Relaxed structures from a DFT study of interstitial O near the interface of orthorhombic Hf0.5Zr0.5O2(100) on amorphous SiO2

They can include metastable forms and reference structures, such as a clean host or a free molecule. Learned potentials proposed many of the starting structures, and made any amorphous part.

A periodic cell (Hf50O349Si74Zr50, charge +1, net moment 1 μB), relaxed in HSE06:
523
Lattice="11.3553 11.343 0 -11.2586 11.343 0 0 0 25.8547" pbc="T T T"
O 2.85 5.921 0.05
O -1.594 19.347 0.037
O -0.222 10.326 0.07
O -0.056 21.586 0.058
O -6.336 7.653 0.241
O 4.709 7.728 0.231
O -4.512 12.429 0.176
O 6.798 12.386 0.197
O 2.929 17.361 0.164
O 0.337 6.723 0.344
O 7.152 8.803 0.295
O -4.019 8.856 0.258
O 2.405 10.795 0.305
O -1.94 13.247 0.289
O 9.355 13.228 0.284
O 0.387 18.148 0.318
O -8.857 10.916 0.383
O -6.331 15.535 0.398
O 4.92 15.464 0.429
Zr -2.207 4.111 0.962
Hf 1.072 4.919 0.992
Zr -8.842 13.143 0.969
Zr 2.457 13.208 0.966
Zr -2.14 15.477 0.955
Hf 1.14 16.34 0.955
Hf -7.739 9.292 1.056
Zr 0 8.605 1.155
Zr 0.031 19.94 1.226
Zr 4.623 5.891 1.279
Zr -4.469 10.71 1.28
Zr 6.861 10.691 1.317
Zr 4.699 17.19 1.298
Hf -3.066 7.395 1.391
Hf 3.621 9.534 1.394
Hf 10.518 11.945 1.435
Hf -0.795 11.964 1.45
Hf 5.951 14.121 1.378
Hf -5.344 14.156 1.358
Hf -3.041 18.749 1.418
O 8.8 10.735 1.736
O 1.926 8.428 1.758
O -2.521 10.772 1.776
O 4.288 12.917 1.805
O -7.008 12.993 1.789
O -0.344 15.063 1.846
O -0.413 3.698 1.865
O -4.71 6.198 1.864
O -4.713 17.602 1.866
O 1.911 19.816 1.893
O -5.971 10.104 2.412
O -3.574 14.687 2.427
O 7.736 14.674 2.442
O 2.071 14.767 2.441
O 0.926 1.092 2.46
O 2.002 3.401 2.458
O -1.376 7.938 2.53
O 5.355 10.128 2.504
O 1 12.439 2.48
O -2.418 5.619 2.591
O 3.169 5.594 2.591
O -2.396 16.974 2.592
O -1.356 19.281 2.582
O -7.148 7.935 2.66
O -0.259 10.229 2.679
O -4.78 12.386 2.745
O 3.266 16.947 2.666
O -0.232 21.583 2.703
O 4.157 7.956 2.76
O 6.537 12.387 2.764
O 0.706 6.151 2.942
O 0.754 17.506 2.93
O -3.802 8.678 2.961
O 7.493 8.715 2.979
O 3.03 10.736 3.02
O -8.283 10.776 3.025
O -5.971 15.416 2.999
O 5.344 15.379 3.015
O -1.516 1.623 3.107
O -1.457 12.992 3.121
Zr 0.252 2.847 3.641
Zr 2.394 7.313 3.624
Zr -6.653 11.869 3.622
Zr 0.307 14.213 3.626
Zr 2.478 18.686 3.622
Zr -4.249 5.126 3.659
Zr -2.036 9.701 3.708
Zr 4.709 11.913 3.698
Zr -4.206 16.47 3.657
Zr 9.276 9.703 3.751
Hf 3.431 4.087 4.002
Hf -1.009 6.312 4.016
Hf -5.646 8.604 3.964
Hf 5.681 8.59 4.04
Hf -10.039 10.888 3.987
Hf 1.233 10.909 4.009
Hf -3.306 13.166 4.024
Hf 8.019 13.175 4.036
Hf 3.479 15.445 4.029
Hf -0.953 17.654 4.027
O -0.957 4.256 4.528
O -5.469 6.546 4.47
O 5.86 6.548 4.499
O 1.275 8.81 4.468
O -3.186 11.113 4.53
O 8.103 11.12 4.539
O -7.735 13.357 4.464
O 3.559 13.353 4.471
O -0.907 15.603 4.522
O 1.315 20.153 4.509
O 0.52 1.287 5.029
O -1.722 8.106 5.04
O -6.229 10.358 5.026
O 0.559 12.648 5.04
O 2.774 5.825 5.086
O 5.066 10.362 5.065
O -3.955 14.92 5.052
O 7.356 14.915 5.068
O 2.807 17.178 5.123
O -1.679 19.449 5.07
O 1.689 3.562 5.232
O -2.824 5.837 5.222
O 1.738 14.907 5.235
O -2.773 17.178 5.23
O -7.345 8.094 5.262
O 3.983 8.083 5.325
O -0.561 10.391 5.263
O -5.051 12.649 5.34
O 6.223 12.651 5.331
O -0.532 21.729 5.282
O 0.215 6.556 5.696
O -4.328 8.837 5.661
O 6.992 8.849 5.697
O -8.812 11.109 5.709
O 2.49 11.108 5.701
O -6.567 15.618 5.703
O 4.742 15.625 5.713
O 0.245 17.892 5.712
O -2.084 13.386 5.758
O 9.235 13.384 5.758
Zr -2.196 4.099 6.31
Zr 4.584 6.342 6.306
Zr 0.081 8.639 6.271
Zr -4.443 10.9 6.287
Zr 6.863 10.911 6.316
Zr -8.939 13.157 6.288
Zr 2.356 13.159 6.301
Zr -2.147 15.437 6.308
Zr 4.627 17.706 6.29
Zr 0.135 19.985 6.282
Hf -3.183 7.441 6.591
Hf -7.646 9.695 6.614
Hf 3.654 9.693 6.636
Hf -0.896 11.992 6.621
Hf 10.423 11.986 6.622
Hf -3.121 18.777 6.614
Hf 1.364 5.146 6.653
Hf -5.398 14.237 6.665
Hf 5.905 14.247 6.677
Hf 1.416 16.495 6.665
O -4.876 6.256 7.109
O 1.919 8.59 7.129
O -4.825 17.609 7.125
O 1.979 19.932 7.137
O -0.356 4.009 7.171
O -2.623 10.856 7.175
O 8.683 10.862 7.19
O -7.118 13.111 7.19
O 4.185 13.111 7.193
O -0.31 15.347 7.172
O 0.834 1.151 7.586
O -1.405 7.972 7.627
O -5.891 10.254 7.649
O 0.877 12.491 7.596
O -1.353 19.315 7.65
O 3.138 5.684 7.676
O 5.416 10.252 7.67
O -3.631 14.799 7.716
O 7.678 14.797 7.722
O 3.199 17.024 7.691
O -2.532 5.709 7.841
O -0.273 10.235 7.825
O -0.219 21.578 7.83
O 1.993 3.414 7.935
O -7.03 8.001 7.865
O 4.264 8.005 7.9
O 2.038 14.756 7.94
O -2.478 17.051 7.851
O -4.733 12.525 7.981
O 6.574 12.523 7.976
O 0.759 6.293 8.329
O -3.779 8.589 8.315
O 7.532 8.59 8.335
O 0.813 17.636 8.338
O -1.526 1.782 8.419
O -8.227 10.844 8.365
O 3.072 10.853 8.371
O -1.48 13.125 8.415
O -6.013 15.337 8.409
O 5.295 15.326 8.417
Zr -4.362 5.241 8.917
Zr 2.499 7.447 8.889
Zr -2.08 9.754 8.887
Zr 9.233 9.752 8.895
Zr -4.311 16.58 8.923
Zr 2.558 18.794 8.885
Zr 0.188 2.901 8.951
Zr -6.505 11.998 8.963
Zr 4.798 12.001 8.973
Zr 0.231 14.245 8.956
Hf -10.073 10.834 9.148
Hf -1.091 6.434 9.179
Hf 1.222 10.841 9.15
Hf -1.038 17.78 9.192
Hf -5.595 8.724 9.288
Hf 5.711 8.722 9.303
Hf 3.431 4.048 9.355
Hf -3.32 13.286 9.354
Hf 7.99 13.289 9.357
Hf 3.475 15.399 9.359
O -5.597 6.632 9.68
O 5.717 6.631 9.692
O 1.221 8.791 9.652
O 1.267 20.126 9.655
O -0.984 4.375 9.823
O -0.929 15.719 9.832
O -2.995 11.298 9.967
O 8.317 11.3 9.981
O -7.706 13.33 9.995
O 3.594 13.331 10.001
O 0.664 1.234 10.085
O 0.692 12.579 10.104
O 2.742 5.843 10.247
O -1.695 8.174 10.223
O -6.127 10.489 10.24
O -1.647 19.519 10.237
O 5.167 10.489 10.254
O 2.785 17.191 10.255
O -2.886 5.992 10.398
O -0.584 10.397 10.363
O -3.944 15.067 10.408
O 7.358 15.07 10.405
O -2.833 17.333 10.405
O -0.531 21.742 10.364
O -7.406 8.223 10.542
O 1.617 3.559 10.624
O 3.903 8.217 10.559
O -5.051 12.816 10.633
O 6.252 12.815 10.627
O 1.664 14.904 10.631
O -4.27 8.983 10.931
O 0.02 6.577 11.002
O 7.03 8.984 10.95
O -6.583 15.669 11.042
O 4.719 15.676 11.045
O 0.068 17.918 11.015
O -2.142 2.234 11.139
O -9.031 10.861 11.113
O 2.273 10.866 11.118
O -2.085 13.575 11.136
Zr 0.133 8.685 11.445
Zr 4.506 17.774 11.446
Zr -2.263 4.3 11.493
Zr 4.464 6.422 11.451
Zr -9.075 12.905 11.51
Zr 2.227 12.91 11.52
Zr -2.209 15.638 11.499
Zr 0.183 20.03 11.451
Zr -4.563 10.984 11.685
Zr 6.737 10.986 11.692
Hf -1.267 11.774 11.668
Hf 10.021 11.768 11.664
Hf 1.233 5.282 11.847
Hf -3.068 7.582 11.831
Hf -3.02 18.921 11.84
Hf 1.281 16.625 11.862
O -4.92 6.418 12.145
Hf -5.349 14.407 12.111
Hf 5.951 14.411 12.109
O 6.391 6.4 12.156
O 1.822 8.261 12.281
Hf -7.955 9.529 12.328
Hf 3.356 9.521 12.312
O 1.872 19.61 12.29
O -0.44 4.009 12.502
O -0.393 15.348 12.53
O 0.274 1.497 12.571
O 8.449 11.15 12.602
O -2.848 11.151 12.59
O 0.324 12.846 12.604
O 3.007 5.827 12.824
O 3.055 17.186 12.83
O -1.413 8.207 12.876
O -0.342 10.35 12.943
O -1.362 19.547 12.882
O -0.302 21.695 12.942
O -2.529 5.829 12.988
O -7.795 12.333 12.966
O 3.508 12.351 12.975
O -2.474 17.168 12.989
O -6.132 10.412 13.084
O 5.166 10.416 13.087
O -5.18 12.631 13.136
O 6.119 12.634 13.133
O -6.688 7.775 13.173
O 4.624 7.758 13.182
O -3.801 15.176 13.222
O 7.494 15.184 13.217
O 1.884 3.278 13.272
O 1.94 14.638 13.28
Si 0.271 2.875 13.39
Si 0.331 14.225 13.425
O -4.013 8.322 13.518
O 7.295 8.306 13.531
Si -5.197 7.278 13.561
Si 6.114 7.259 13.572
O -6.739 14.767 13.56
O 4.576 14.783 13.566
O 0.803 5.86 13.764
Si -6.468 11.865 13.785
Si 4.831 11.87 13.788
O 0.855 17.213 13.778
Si -0.968 9.297 14.02
Si -0.925 20.642 14.022
Si -3.504 5.184 14.138
Si -3.439 16.518 14.142
O -8.597 9.88 14.19
O 2.713 9.868 14.175
Si 2.278 6.128 14.315
Si 2.329 17.491 14.325
Si 3.158 3.51 14.38
Si 3.215 14.875 14.387
O -4.824 6.059 14.601
O -4.762 17.385 14.613
O -0.324 2.645 14.822
O 0.312 8.734 14.809
O 0.356 20.09 14.818
O -0.213 14.007 14.879
O -2.093 9.61 15.137
O 9.199 9.606 15.131
O 2.889 4.89 15.164
O 2.536 7.445 15.184
Si 1.881 8.931 15.172
O 2.951 16.256 15.171
O 2.579 18.807 15.2
Si 1.921 20.293 15.193
O -6.502 12.018 15.41
O 4.802 12.027 15.413
O -2.643 4.994 15.485
O -8.398 13.695 15.473
O 2.921 13.724 15.487
O -2.557 16.331 15.477
O -10.931 11.61 15.96
O 0.405 11.627 16.014
Si -0.273 1.744 16.159
Si -0.203 13.1 16.216
O -1.802 7.351 16.441
Si -7.163 13.173 16.37
Si 4.154 13.186 16.377
O -1.739 18.695 16.437
O -6.208 14.489 16.529
Si -2.087 8.94 16.628
O -1.758 12.915 16.61
O 9.54 12.91 16.595
O 5.129 14.487 16.552
Si -2.052 20.28 16.621
Si -1.912 5.767 16.718
O 1.798 9.535 16.69
Si -1.847 17.112 16.718
O 1.822 20.905 16.71
O -0.512 5.008 17.011
O -0.459 16.35 17.064
Si 0.571 21.835 17.149
O 0.546 2.624 17.234
Si 0.562 10.466 17.158
O 0.577 13.966 17.333
O -3.777 14.406 17.324
O -3.507 9.149 17.432
O 7.782 9.133 17.422
O -0.838 9.653 17.398
O 7.555 14.397 17.375
O -0.822 21.014 17.396
Si -5.234 14.925 17.741
Si 6.093 14.91 17.778
O -7.588 12.749 17.882
O 3.711 12.755 17.881
Si -2.574 13.507 17.867
Si 8.772 13.499 17.882
Si -0.197 3.8 18.055
O -2.668 5.564 18.115
Si -0.189 15.149 18.133
O -5.18 16.505 18.115
O -2.64 16.921 18.094
O 6.15 16.486 18.167
O 0.899 11.255 18.53
O -10.514 11.352 18.499
O -1.524 3.089 18.688
O -3.188 12.283 18.705
O 8.195 12.265 18.727
O -1.543 14.44 18.707
Si -4.224 8.907 18.895
Si 7.08 8.905 18.892
Si -3.963 5.802 19.014
Si -3.942 17.146 18.979
O -5.719 14.119 19.054
O 5.599 14.076 19.07
O 0.753 4.313 19.227
O -5.838 9.043 19.181
O 5.469 9.072 19.192
O -3.985 7.374 19.295
O 7.288 7.368 19.294
Si -7.012 13.202 19.348
Si 4.281 13.192 19.353
O 0.688 15.657 19.362
O 1.301 6.891 19.647
O 1.331 18.212 19.696
O 7.807 9.93 19.906
O -3.524 9.951 19.911
Si 0.324 10.929 20.002
Si -2.806 11.389 19.989
Si 8.511 11.372 20.027
O 0.643 20.695 20.013
Si 0.365 22.266 19.984
O -1.235 11.203 20.066
O -6.555 11.89 20.142
O 4.703 11.866 20.147
O 0.576 9.365 20.208
O 10.076 11.191 20.212
Si 1.157 5.413 20.299
O -3.834 5.061 20.436
O -8.208 8.684 20.417
O 3.103 8.684 20.43
O -7.958 14.014 20.402
O 3.343 14.007 20.41
O -3.817 16.368 20.38
Si 1.192 16.76 20.395
Si 1.573 8.186 20.585
Si -6.606 8.776 20.607
Si 4.704 8.802 20.614
Si 1.606 19.555 20.559
O 2.581 5.077 20.963
O 2.649 16.417 20.964
O -10.226 11.73 21.137
O 1.007 11.84 21.13
O 5.12 15.727 21.215
O -3.235 12.201 21.293
O 7.988 12.179 21.299
O -6.201 15.743 21.283
O -6.087 7.441 21.366
O 5.233 7.463 21.363
Si 3.618 15.247 21.45
Si 3.55 3.901 21.456
O 0.071 5.479 21.512
O -6.245 9.931 21.686
O 5.044 9.944 21.714
Si -6.564 11.5 21.716
Si 4.691 11.51 21.728
Si -4.662 15.949 21.682
Si 6.628 15.957 21.7
O 0.212 16.876 21.684
O 1.128 7.78 22.098
O 1.097 19.297 22.08
O -4.041 14.582 22.243
O 7.249 14.583 22.255
O 3.263 11.737 22.394
O -7.978 11.76 22.395
Si -4.004 12.989 22.433
Si 7.249 12.991 22.442
O -5.49 12.376 22.545
Si -9.556 11.953 22.571
Si 1.697 12.038 22.559
O 5.748 12.408 22.556
Si 0.396 6.475 22.747
O -4.796 5.759 22.848
O -4.644 17.139 22.797
Si 0.494 17.987 22.836
Si -5.822 7.015 22.905
Si 5.527 6.988 22.874
O 3.341 3.628 23.049
O 3.452 14.999 23.051
O 1.375 2.079 23.17
O 1.443 13.517 23.161
O 4.159 6.444 23.562
O 1.569 5.867 23.695
O -0.898 6.666 23.674
O -10.064 10.88 23.685
O 1.122 10.989 23.659
O 4.157 18.021 23.667
O -0.857 18.141 23.703
O -5.115 8.212 23.762
O 6.037 8.21 23.821
O 8.095 12.736 23.802
O -3.163 12.755 23.799
O 1.668 17.589 23.858
Si 2.48 2.796 24.15
Si 2.564 14.199 24.15
Si 2.824 6.52 24.428
O 2.585 8.243 24.637
O 1.333 8.6 24.682
Si 2.89 18.295 24.667
O -7.957 13.046 24.985
O 3.341 13.074 24.996
O 2.744 19.822 25.169
Si -1.1 6.398 25.28
Si -5.403 8.68 25.262
Si 5.748 8.697 25.323
Si -10.164 11.074 25.269
Si 1.077 11.072 25.258
Si 7.969 13.238 25.303
Si -3.32 13.262 25.296
Si -1.074 17.81 25.289
O 1.855 3.525 25.521
O -0.631 4.75 25.545
O 1.925 14.935 25.506
O -0.574 16.165 25.544
O -6.076 10.103 25.647
O 7.471 14.733 25.672
O -3.805 14.764 25.651
O 0.585 1.195 25.787
O -2.653 5.883 25.833
O -1.589 7.96 25.835
O 5.15 10.144 25.759
O 0.668 12.558 25.823
O -2.616 17.252 25.841
